DFT results

An O atom (neighbours Ga at 1.88 Å (which has 5 O), Zn at 2.08 Å (4 O), In at 2.12 Å (5 O), Zn at 2.44 Å (5 O)) in amorphous InGaZnO4 (quenched structure 7, no defects, broadening of 1 eV, energy axis shifted so the ZnO peak matches experiment) was studied in r2SCAN with half a core hole (remark: such values missed their lab check; a learned potential made the glass), where its O K-edge absorption onset at a cross section of 0.25 Mb equals 531.66 eV, its O K-edge XAS intensity-weighted average energy (IWAE, 528–548 eV) equals 538.61 eV, its energy position of peak 1 of 2 in the O K-edge X-ray absorption near-edge structure equals 535.1 eV and its energy of the 2nd of 2 peaks in the O K-edge XANES equals 538.7 eV.